| compound | theory | F–B bond length in the adsorbate [Å] |
|---|---|---|
| Ru(0001) with adsorbed BF3 | rev-vdW-DF2 | 1.32 |